Calculated properties

Compound  Symmetry  System  Method  Remark  Result
Si(OH)₂F-CH₂SiH₃ Si-C bond oxidation by peracetic acid (PAA) in water, cluster model of SiC or SiCO  -  1 M etchant, 3 extra explicit solvent waters, competing path to the lowest found, oxidation in multiple steps  ωB97M-V/SMD//B3LYP-D4  this method missed its lab check; probably too high, as this functional overestimates saddles with a long O-O bond  Gibbs energy barrier at 25 °C (largest rise from the reactants or any minimum reached first) 155.7 kJ/mol
β-Si₃N₄(0001) with NH₂ at 6.0 × 10¹⁴ cm⁻² and NH at 6.0 × 10¹⁴ cm⁻²  -  reaction Al-N-H* + SiH2Cl2 → Al-N-SiH2Cl* + HCl (next cycle's ligand exchange; following N-H* + AlMe3 → N-AlMe2* + CH4 and then N-AlMe2* + NH3 → N-AlMe(NH2)* + CH4 and then N-AlMe(NH2)* + NH3 → N-Al(NH2)2* + CH4; the grafted Al is bonded to one N and two NH2 of the surface), A_cell = 1.50 nm²  r²SCAN+rVV10  so low a frequency is only rough  lower bound on the transition state's imaginary frequency 19 cm-1
AlH₂Cl* → AlHCl* + H* on Al/Ru-terminated RuAl(110)  -  -  harmonic transition-state theory on r²SCAN+rVV10//rev-vdW-DF2  the same calculation in rev-vdW-DF2 missed its lab check on barriers; the slab's lower magnetic state isn't used  log10 of the forward rate constant in s⁻¹ (200 °C) 12.7; log10 of the forward rate constant in s⁻¹ (300 °C) 12.8; log10 of the forward rate constant in s⁻¹ (400 °C) 12.8; log10 of the reaction probability per collision from the gas (300 °C) 0.0
C  Fd3̄m  substitutional Te (TeC), defect charge +1, spin moment 1 μB, phonon-electron scattering not included  PBEsol (partly with r²SCAN force constants) + T-matrix and Boltzmann transport  the same calculation in r2SCAN missed its lab check on dopants that give free carriers; leaves out scattering by the defect's spin or reorientation; from a small supercell, whose images affect the defect strongly  lattice thermal conductivity at 300 K (1e17 defects/cm³) 2270 W/(m K); lattice thermal conductivity at 300 K (1e18 defects/cm³) 2020 W/(m K); lattice thermal conductivity at 300 K (1e19 defects/cm³) 1190 W/(m K); lattice thermal conductivity at 300 K (1e20 defects/cm³) 327 W/(m K)